Calculated properties

Task: estimate the DFT-r2SCAN result for interstitial aluminum (Alᵢ) in pyrochlore Ru₂Y₂O₇ (remark: with the framework broken).
Answer: binding energy of one added Al atom 1.63 eV